Calculated properties

hybrid DFT (HSE06) gives monoclinic ordered FrTlI1.5Br0.5 (No. 6) an a of 9.079 angstrom, a unit-cell parameter b of 5.239 angstrom, a lattice constant c of 9.135 angstrom, a calculated density of 5.327 g/cm^3, an avg. NN distance r_NN of 3.592 angstrom and a conventional unit cell angle β of 109.3 °.